clean tungsten (110) surface, reaction [C6H13S]* + HfCp(NMe2)3 → NMe2* + [C6H13S]Hf(C5H5)(NMe2)2 (HfCp(NMe2)3 = (cyclopentadienyl)tris(dimethylamido)hafnium) at a full inhibitor layer of hexanethiol (bound by HexSH → C6H13S* + ½ H2; 6.1 per nm²), less one molecule per cell,, 1.48 nm² cell, gas at 10 Pa by transition-state theory on rev-vdW-DF2//r2SCAN+rVV10 (remark: not checked against measurements; from a constrained structure, not a true saddle; the reference layer relaxed to a lower form; with estimated vibrations) → log10 of the rate constant from the adsorbed state in s⁻¹ at 250 °C -64.5
amorphous indium gallium zinc oxide with an atomic ratio of In:Ga:Zn = 2:1:3, Zn atom (bonded to 4 O at 1.90 to 2.17 Å), defect-free, quenched sample 1 by r2SCAN with semicore states (remark: such values missed their lab check; a learned potential made the glass) → ⁶⁷Zn quadrupole coupling constant (C_Q) 29.7 MHz